Simulation summary

corundum (Al2O3), Te_O center, net spin moment: 1 μB for charge -1, 0 μB for charge -2 | r²SCAN (remark: one charge is never the lowest (negative U); this method missed its lab check) | transition level above valence band (-1/-2): 7.01 eV | transition level below conduction band (-1/-2): 0.14 eV
single W impurity atom in glassy SiOₓ with x = 1.5, ground-state site in each structural model, averaged over models | r²SCAN (remark: not checked against measurements; the glass is a bond-switching model; inside a band) | transition level above valence band (+2/+1): -0.01 eV
zircon (ZrSiO4), Ba_Si center | DD-RSH-CAM | transition level above valence band (+3/+1): 2.13 eV | transition level below conduction band (+3/+1): 5.87 eV | transition level above valence band (+1/0): 2.58 eV | transition level below conduction band (+1/0): 5.41 eV | transition level above valence band (0/-2): 4.07 eV | transition level below conduction band (0/-2): 3.93 eV
GaN, Be_Ga-Mg_Ga associate, net spin moment: 0 μB for charge 0, 1 μB for charge -1 | HSE06 (remark: one charge is never the lowest (negative U); the spin is unsure) | transition level above valence band (0/-1): 0.31 eV | transition level below conduction band (0/-1): 2.90 eV
wurtzite AlN in P63mc, Ca on Al's site next to a vacancy of Al, net spin 1 μB at charge -1 and 2 μB at charge -2, in a metastable form at charge -1 | DD-r2SCAN (remark: may be a broken-symmetry spin state; the pair isn't bound at some charges) | transition level above valence band (-1/-2): 2.67 eV | transition level below conduction band (-1/-2): 3.98 eV
Al substitutional at the S site of freestanding single-layer 1T-HfS2 | HSE06 (remark: depends on the cell's size; the carrier is lower when delocalised; such values missed their lab check) | transition level above valence band (0/-1): 2.60 eV | transition level below conduction band (0/-1): -0.41 eV | transition level relative to the vacuum level (0/-1): -4.46 eV
W-site Co next to a Se-site O in an unsupported 2H-WSe2 monolayer | rev-vdW-DF2 (remark: such values missed their lab check) | transition level above valence band (-1/-2): 2.34 eV | transition level below conduction band (-1/-2): -0.74 eV | transition level relative to the vacuum level (-1/-2): -2.97 eV
an extra Rh atom in amorphous HfAl2O5, mean over cells' lowest sites | HSE06 on r2SCAN geometries (remark: not checked against measurements; a learned potential made the glass) | transition level above valence band (+3/+2): 1.82 eV | transition level above valence band (+2/+1): 2.39 eV | transition level above valence band (+1/0): 3.75 eV | transition level above valence band (0/-1): 4.04 eV